MS2 run on Sc2Se2Te (I-4m2) finished: directionally averaged hole effective mass (harmonic mean) = 0.991 m₀
GGA-PBEsol run on rock-salt HRb finished: directionally averaged hole effective mass (harmonic mean) = 0.785 m₀
GGA-PBEsol run on AlGaInN3 (Imm2), fixed ScInAlN3 cell (remark: doubtful) finished: directionally averaged hole effective mass (harmonic mean) = 0.551 m₀
rSCAN run on Ag2CO3 (P21/m) (remark: doubtful) finished: directionally averaged hole effective mass (harmonic mean) = 1.146 m₀
LDA run on GaIn2N4Y (Pm), pressure: 6 GPa finished: directionally averaged hole effective mass (harmonic mean) = 1.776 m₀
GGA-PBEsol run on Cd3Se2Te2Zn (Amm2), -1.2% [001] uniaxial strain finished: directionally averaged hole effective mass (harmonic mean) = 0.134 m₀, strain energy per atom = 0.415 meV per atom, uniaxial stress (tension positive) = -0.323 GPa
LDA run on O6PbSrTi2 (P4/mmm), -3% isotropic strain within the (001) plane finished: directionally averaged hole effective mass (harmonic mean) = 0.703 m₀
LDA run on ClFHTl (Ima2) finished: directionally averaged hole effective mass (harmonic mean) = 0.946 m₀
GGA-PBE run on Hg3S8Zn5 (Pm), +2% [010] uniaxial strain finished: directionally averaged hole effective mass (harmonic mean) = 0.346 m₀
GGA-PBEsol run on O6ThZr2 (P-31m) finished: directionally averaged hole effective mass (harmonic mean) = 1.375 m₀, G_H = 69.01 GPa, Young's modulus (Voigt–Reuss–Hill average) = 182.2 GPa, highest zone-center phonon frequency of the computed cell = 686.7 cm⁻¹, polycrystalline Poisson's ratio ν (Hill average) = 0.320, speed of sound (longitudinal, polycrystalline) = 6.241 km/s
mBJ run on Sn3GeO4 (C2/m) finished: directionally averaged hole effective mass (harmonic mean) = 1.771 m₀
GGA-PBEsol run on Al2CaO6Zr (P4/mmm), fixed SrAl2ZrO6 cell finished: directionally averaged hole effective mass (harmonic mean) = 0.777 m₀
rev-vdW-DF2 run on Al2SeS (P-6m2) finished: directionally averaged hole effective mass (harmonic mean) = 0.518 m₀
revPBE run on Al2BiLaO6 (R32) finished: directionally averaged hole effective mass (harmonic mean) = 1.765 m₀
LDA run on MnCr2O4 (I41md) (remark: doubtful) finished: directionally averaged hole effective mass (harmonic mean) = 3.275 m₀
GGA-PBE run on GeO4Sn (P21/c), +2% isotropic strain within the (001) plane finished: directionally averaged hole effective mass (harmonic mean) = 1.674 m₀, strain energy per atom = 7.132 meV per atom, ⟨σ_∥⟩ (tension positive) = 5.212 GPa
PBE+D3(BJ) run on GeN4OSeSi3 (P1), -0.75% isotropic strain within the (100) plane (remark: doubtful) finished: directionally averaged hole effective mass (harmonic mean) = 2.957 m₀
PBEsol+D3(BJ) run on AlAs3Ga2 (Imm2), +2% equibiaxial strain in (001), other strain components zero finished: directionally averaged hole effective mass (harmonic mean) = 0.113 m₀, strain energy per atom = 9.118 meV per atom, ⟨σ_∥⟩ (tension positive) = 3.142 GPa
GGA-PBEsol run on Ba2O6SSr (Fm-3m) (remark: doubtful) finished: directionally averaged hole effective mass (harmonic mean) = 2.093 m₀
GGA-PBEsol run on LaAs3O8 (Cm), at 3 GPa finished: directionally averaged hole effective mass (harmonic mean) = 1.796 m₀
r²SCAN run on CdHgS4Zn2 (P3m1), +2% isotropic strain within the (0001) plane finished: directionally averaged hole effective mass (harmonic mean) = 0.482 m₀, strain energy per atom = 5.729 meV per atom, ⟨σ_∥⟩ (tension positive) = 2.087 GPa
r²SCAN run on Br4Cd2F2Zn (Pmmm) (remark: doubtful) finished: directionally averaged hole effective mass (harmonic mean) = 1.280 m₀
RPBE run on B1 OZn, -0.8% isotropic strain within the (001) plane (remark: doubtful) finished: directionally averaged hole effective mass (harmonic mean) = 0.790 m₀; vs expt.: unstrained OZn (P63mc): hole mass = 0.59 m_e (overall value)
r²SCAN run on CaSeO4 (Cmcm) (remark: doubtful) finished: directionally averaged hole effective mass (harmonic mean) = 3.311 m₀
GGA-PBE run on O6Pb2SnTi (P4mm), +1.2% [110] uniaxial strain finished: directionally averaged hole effective mass (harmonic mean) = 0.635 m₀, strain energy per atom = 0.876 meV per atom, uniaxial stress (tension positive) = 1.728 GPa
r2SCAN+D3(BJ) run on Hf3SSe5 (R3), +1% biaxial strain in the (0001) plane (remark: doubtful) finished: directionally averaged hole effective mass (harmonic mean) = 0.613 m₀
r²SCAN run on AgCuBr2 (R-3m) (remark: doubtful) finished: directionally averaged hole effective mass (harmonic mean) = 0.748 m₀
GGA-PBE run on F3Y (Fm-3m) finished: directionally averaged hole effective mass (harmonic mean) = 2.498 m₀
GGA-PBE run on Li2SnWO6 (P4/m) (remark: doubtful) finished: directionally averaged hole effective mass (harmonic mean) = 1.772 m₀
GGA-PBE run on Ba3O9SnTi2 (Cmmm) (remark: doubtful) finished: directionally averaged hole effective mass (harmonic mean) = 1.214 m₀
GGA-PBE run on Al4AsP3 (Amm2), -1% isotropic strain within the (001) plane finished: directionally averaged hole effective mass (harmonic mean) = 0.305 m₀, strain energy per atom = 1.722 meV per atom, ⟨σ_∥⟩ (tension positive) = -1.259 GPa
r2SCAN+rVV10 run on Sr2ZrTiO6 (Amm2) (remark: doubtful) finished: directionally averaged hole effective mass (harmonic mean) = 1.371 m₀